Simulation summary

When the gas-phase reaction SbMe2Cl → SbMe2 + Cl is calculated with a collision-limit estimate on CCSD(T)//PBE0-D3(BJ) (remark: not checked against measurements), the log10 of an upper bound on the high-pressure rate constant in s⁻¹ (200 °C) is -20.9, the log10 of an upper bound on the high-pressure rate constant in s⁻¹ (300 °C) is -14.4 and the log10 of an upper bound on the high-pressure rate constant in s⁻¹ (400 °C) is -9.8.
We ran a collision-limit estimate on r2SCAN-D4//PBE0-D3(BJ) on the gas-phase reaction Te(CF3)2 → Te(CF3) + CF3 (remark: not checked against measurements; spin-orbit coupling is treated only roughly) and found that its log10 of an upper bound on the high-pressure rate constant in s⁻¹ (200 °C) is -2.5, its log10 of an upper bound on the high-pressure rate constant in s⁻¹ (300 °C) is 1.3 and its log10 of an upper bound on the high-pressure rate constant in s⁻¹ (400 °C) is 4.0.
We ran a collision-limit estimate on r2SCAN-D4//PBE0-D3(BJ) on the gas-phase reaction Zr(CH2SiMe3)(NMe2)3 → Zr(NMe2)3 + CH2SiMe3 (remark: not checked against measurements) and found that its log10 of an upper bound on the high-pressure rate constant in s⁻¹ (200 °C) is -12.2, its log10 of an upper bound on the high-pressure rate constant in s⁻¹ (300 °C) is -6.5 and its log10 of an upper bound on the high-pressure rate constant in s⁻¹ (400 °C) is -2.4.
When the gas-phase reaction NiCl2(tmeda) → NiCl2 + tmeda (tmeda: tetramethylethylenediamine) is calculated with a collision-limit estimate on r2SCAN-D4//PBE0-D3(BJ) (remark: not checked against measurements), the log10 of an upper bound on the high-pressure rate constant in s⁻¹ (200 °C) is -5.7, the log10 of an upper bound on the high-pressure rate constant in s⁻¹ (300 °C) is -1.4 and the log10 of an upper bound on the high-pressure rate constant in s⁻¹ (400 °C) is 1.5.
When the gas-phase reaction PH2Cl → PH2 + Cl is calculated with a collision-limit estimate on ωB97M(2)//PBE0-D3(BJ) (remark: not checked against measurements), the log10 of an upper bound on the high-pressure rate constant in s⁻¹ (200 °C) is -19.6, the log10 of an upper bound on the high-pressure rate constant in s⁻¹ (300 °C) is -13.4 and the log10 of an upper bound on the high-pressure rate constant in s⁻¹ (400 °C) is -9.0.
We ran a collision-limit estimate on ωB97M(2)//PBE0-D3(BJ) on the gas-phase reaction Y(NMe2)3 → Y(NMe2)2 + NMe2 (remark: not checked against measurements) and found that its log10 of an upper bound on the high-pressure rate constant in s⁻¹ (200 °C) is -17.8, its log10 of an upper bound on the high-pressure rate constant in s⁻¹ (300 °C) is -11.3 and its log10 of an upper bound on the high-pressure rate constant in s⁻¹ (400 °C) is -6.7.
When the gas-phase reaction AlMe2(NC4H8) → AlMe2 + NC4H8 (NC4H8: pyrrolidino) is calculated with a collision-limit estimate on r2SCAN-D4//PBE0-D3(BJ) (remark: not checked against measurements), the log10 of an upper bound on the high-pressure rate constant in s⁻¹ (200 °C) is -20.6, the log10 of an upper bound on the high-pressure rate constant in s⁻¹ (300 °C) is -13.6 and the log10 of an upper bound on the high-pressure rate constant in s⁻¹ (400 °C) is -8.7.
When the gas-phase reaction [GaMe2I]2 → 2 GaMe2I is calculated with a collision-limit estimate on CCSD(T)//PBE0-D3(BJ) (remark: not checked against measurements), the log10 of an upper bound on the high-pressure rate constant in s⁻¹ (200 °C) is 8.3, the log10 of an upper bound on the high-pressure rate constant in s⁻¹ (300 °C) is 10.1 and the log10 of an upper bound on the high-pressure rate constant in s⁻¹ (400 °C) is 11.4.
We ran a collision-limit estimate on PBE0-D3(BJ) on the gas-phase reaction Si3H8 → SiH(SiH3)2 + H (remark: not checked against measurements) and found that its log10 of an upper bound on the high-pressure rate constant in s⁻¹ (200 °C) is -20.8, its log10 of an upper bound on the high-pressure rate constant in s⁻¹ (300 °C) is -14.2 and its log10 of an upper bound on the high-pressure rate constant in s⁻¹ (400 °C) is -9.6.
When the gas-phase reaction InH2(SiH3) → InH2 + SiH3 is calculated with a collision-limit estimate on PBE0-D3(BJ) (remark: not checked against measurements), the log10 of an upper bound on the high-pressure rate constant in s⁻¹ (200 °C) is -11.8, the log10 of an upper bound on the high-pressure rate constant in s⁻¹ (300 °C) is -6.9 and the log10 of an upper bound on the high-pressure rate constant in s⁻¹ (400 °C) is -3.5.
When the gas-phase reaction P(OiPr)3 → P(OiPr)2 + OiPr is calculated with a collision-limit estimate on ωB97M-V//PBE0-D3(BJ) (remark: not checked against measurements), the log10 of an upper bound on the high-pressure rate constant in s⁻¹ (200 °C) is -22.9, the log10 of an upper bound on the high-pressure rate constant in s⁻¹ (300 °C) is -15.3 and the log10 of an upper bound on the high-pressure rate constant in s⁻¹ (400 °C) is -9.9.
We ran a collision-limit estimate on r2SCAN-D4//PBE0-D3(BJ) on the gas-phase reaction Mo(EtCp)2H2 → Mo(EtCp)2H + H (remark: not checked against measurements) and found that its log10 of an upper bound on the high-pressure rate constant in s⁻¹ (200 °C) is -13.4, its log10 of an upper bound on the high-pressure rate constant in s⁻¹ (300 °C) is -8.1 and its log10 of an upper bound on the high-pressure rate constant in s⁻¹ (400 °C) is -4.3.
When the gas-phase reaction TiCl3(OtBu) → TiCl3 + OtBu is calculated with a collision-limit estimate on PBE0-D3(BJ) (remark: not checked against measurements), the log10 of an upper bound on the high-pressure rate constant in s⁻¹ (200 °C) is -24.5, the log10 of an upper bound on the high-pressure rate constant in s⁻¹ (300 °C) is -16.9 and the log10 of an upper bound on the high-pressure rate constant in s⁻¹ (400 °C) is -11.6.
We ran a collision-limit estimate on CCSD(T)//PBE0-D3(BJ) on the gas-phase reaction RhCp(CO)(py) → RhCp(CO) + pyridine (py: pyridine) (remark: not checked against measurements; a ground state's spin is unsure) and found that its log10 of an upper bound on the high-pressure rate constant in s⁻¹ (200 °C) is 1.3, its log10 of an upper bound on the high-pressure rate constant in s⁻¹ (300 °C) is 4.3 and its log10 of an upper bound on the high-pressure rate constant in s⁻¹ (400 °C) is 6.5.
We ran a collision-limit estimate on ωB97M(2)//PBE0-D3(BJ) on the gas-phase reaction NbCl4(NiPr2) → NbCl4 + NiPr2 (remark: not checked against measurements) and found that its log10 of an upper bound on the high-pressure rate constant in s⁻¹ (200 °C) is -8.4, its log10 of an upper bound on the high-pressure rate constant in s⁻¹ (300 °C) is -3.4 and its log10 of an upper bound on the high-pressure rate constant in s⁻¹ (400 °C) is 0.1.
We ran a collision-limit estimate on r2SCAN-D4//PBE0-D3(BJ) on the gas-phase reaction SiMe3(vinyl) → SiMe3 + vinyl (remark: not checked against measurements) and found that its log10 of an upper bound on the high-pressure rate constant in s⁻¹ (200 °C) is -23.5, its log10 of an upper bound on the high-pressure rate constant in s⁻¹ (300 °C) is -16.0 and its log10 of an upper bound on the high-pressure rate constant in s⁻¹ (400 °C) is -10.8.
When the gas-phase reaction SnMe(NH2)3 → SnMe(NH2)2 + NH2 is calculated with a collision-limit estimate on ωB97M-V//PBE0-D3(BJ) (remark: not checked against measurements), the log10 of an upper bound on the high-pressure rate constant in s⁻¹ (200 °C) is -15.7, the log10 of an upper bound on the high-pressure rate constant in s⁻¹ (300 °C) is -9.7 and the log10 of an upper bound on the high-pressure rate constant in s⁻¹ (400 °C) is -5.5.
We ran a collision-limit estimate on ωB97M-V//PBE0-D3(BJ) on the gas-phase reaction SbMe2(vinyl) → SbMe2 + vinyl (remark: not checked against measurements) and found that its log10 of an upper bound on the high-pressure rate constant in s⁻¹ (200 °C) is -12.0, its log10 of an upper bound on the high-pressure rate constant in s⁻¹ (300 °C) is -6.6 and its log10 of an upper bound on the high-pressure rate constant in s⁻¹ (400 °C) is -2.8.
We ran a collision-limit estimate on PBE0-D3(BJ) on the gas-phase reaction TaCl4(NHMe) → TaCl4 + NHMe (remark: not checked against measurements) and found that its log10 of an upper bound on the high-pressure rate constant in s⁻¹ (200 °C) is -16.3, its log10 of an upper bound on the high-pressure rate constant in s⁻¹ (300 °C) is -10.2 and its log10 of an upper bound on the high-pressure rate constant in s⁻¹ (400 °C) is -5.9.
When the gas-phase reaction CoCl2(NCMe) → CoCl2 + MeCN (NCMe: acetonitrile) is calculated with a collision-limit estimate on r2SCAN-D4//PBE0-D3(BJ) (remark: not checked against measurements), the log10 of an upper bound on the high-pressure rate constant in s⁻¹ (200 °C) is 6.0, the log10 of an upper bound on the high-pressure rate constant in s⁻¹ (300 °C) is 7.7 and the log10 of an upper bound on the high-pressure rate constant in s⁻¹ (400 °C) is 8.9.
When the gas-phase reaction MoO(NEt2)4 → MoO(NEt2)3 + NEt2 is calculated with a collision-limit estimate on PBE0-D3(BJ) (remark: not checked against measurements), the log10 of an upper bound on the high-pressure rate constant in s⁻¹ (200 °C) is 8.0, the log10 of an upper bound on the high-pressure rate constant in s⁻¹ (300 °C) is 10.4 and the log10 of an upper bound on the high-pressure rate constant in s⁻¹ (400 °C) is 12.1.
When the gas-phase reaction ReO3(OtBu) → ReO3 + OtBu is calculated with a collision-limit estimate on ωB97M(2)//PBE0-D3(BJ) (remark: not checked against measurements), the log10 of an upper bound on the high-pressure rate constant in s⁻¹ (200 °C) is -27.7, the log10 of an upper bound on the high-pressure rate constant in s⁻¹ (300 °C) is -19.5 and the log10 of an upper bound on the high-pressure rate constant in s⁻¹ (400 °C) is -13.7.
We ran a collision-limit estimate on PBE0-D3(BJ) on the gas-phase reaction Ge(OtBu)2 → Ge(OtBu) + OtBu (remark: not checked against measurements) and found that its log10 of an upper bound on the high-pressure rate constant in s⁻¹ (200 °C) is -20.7, its log10 of an upper bound on the high-pressure rate constant in s⁻¹ (300 °C) is -13.6 and its log10 of an upper bound on the high-pressure rate constant in s⁻¹ (400 °C) is -8.6.
When the gas-phase reaction AlMe2(SMe) → AlMe2 + SMe is calculated with a collision-limit estimate on CCSD(T)//PBE0-D3(BJ) (remark: not checked against measurements), the log10 of an upper bound on the high-pressure rate constant in s⁻¹ (200 °C) is -24.7, the log10 of an upper bound on the high-pressure rate constant in s⁻¹ (300 °C) is -17.3 and the log10 of an upper bound on the high-pressure rate constant in s⁻¹ (400 °C) is -12.1.
When the gas-phase reaction Rh(acac)(C4H6) → Rh(acac) + butadiene (C4H6: butadiene, acac: acetylacetonato) is calculated with a collision-limit estimate on ωB97M-V//PBE0-D3(BJ) (remark: not checked against measurements; unsure, as CCSD(T) disagrees; spin-contaminated; a ground state's spin is unsure), the log10 of an upper bound on the high-pressure rate constant in s⁻¹ (200 °C) is -11.4, the log10 of an upper bound on the high-pressure rate constant in s⁻¹ (300 °C) is -5.9 and the log10 of an upper bound on the high-pressure rate constant in s⁻¹ (400 °C) is -2.1.
We ran a collision-limit estimate on ωB97M(2)//PBE0-D3(BJ) on the gas-phase reaction AlCl2(NMe2) → AlCl(NMe2) + Cl (remark: not checked against measurements) and found that its log10 of an upper bound on the high-pressure rate constant in s⁻¹ (200 °C) is -37.2, its log10 of an upper bound on the high-pressure rate constant in s⁻¹ (300 °C) is -27.7 and its log10 of an upper bound on the high-pressure rate constant in s⁻¹ (400 °C) is -21.1.
When the gas-phase reaction GeCl3(dmae) → GeCl3 + dmae (dmae: 2-dimethylaminoethoxo) is calculated with a collision-limit estimate on PBE0-D3(BJ) (remark: not checked against measurements), the log10 of an upper bound on the high-pressure rate constant in s⁻¹ (200 °C) is -16.2, the log10 of an upper bound on the high-pressure rate constant in s⁻¹ (300 °C) is -9.7 and the log10 of an upper bound on the high-pressure rate constant in s⁻¹ (400 °C) is -5.1.
When the gas-phase reaction Li(EtCp) → Li + EtCp is calculated with a collision-limit estimate on ωB97M(2)//PBE0-D3(BJ) (remark: not checked against measurements), the log10 of an upper bound on the high-pressure rate constant in s⁻¹ (200 °C) is -20.8, the log10 of an upper bound on the high-pressure rate constant in s⁻¹ (300 °C) is -14.2 and the log10 of an upper bound on the high-pressure rate constant in s⁻¹ (400 °C) is -9.5.
We ran a collision-limit estimate on ωB97M-V//PBE0-D3(BJ) on the gas-phase reaction [Sb(OH)3]2 → 2 Sb(OH)3 (remark: not checked against measurements) and found that its log10 of an upper bound on the high-pressure rate constant in s⁻¹ (200 °C) is 12.9.
When the gas-phase reaction ZrEt(NMe2)3 → Zr(NMe2)3 + Et is calculated with a collision-limit estimate on ωB97M-V//PBE0-D3(BJ) (remark: not checked against measurements), the log10 of an upper bound on the high-pressure rate constant in s⁻¹ (200 °C) is -12.5, the log10 of an upper bound on the high-pressure rate constant in s⁻¹ (300 °C) is -6.9 and the log10 of an upper bound on the high-pressure rate constant in s⁻¹ (400 °C) is -3.1.
We ran a collision-limit estimate on ωB97M-V//PBE0-D3(BJ) on the gas-phase reaction MoO2Cl2 → MoO2Cl + Cl (remark: not checked against measurements) and found that its log10 of an upper bound on the high-pressure rate constant in s⁻¹ (200 °C) is -26.8, its log10 of an upper bound on the high-pressure rate constant in s⁻¹ (300 °C) is -19.1 and its log10 of an upper bound on the high-pressure rate constant in s⁻¹ (400 °C) is -13.7.
When the gas-phase reaction AlMe2Br → AlMe2 + Br is calculated with a collision-limit estimate on PBE0-D3(BJ) (remark: not checked against measurements), the log10 of an upper bound on the high-pressure rate constant in s⁻¹ (200 °C) is -31.4, the log10 of an upper bound on the high-pressure rate constant in s⁻¹ (300 °C) is -23.1 and the log10 of an upper bound on the high-pressure rate constant in s⁻¹ (400 °C) is -17.3.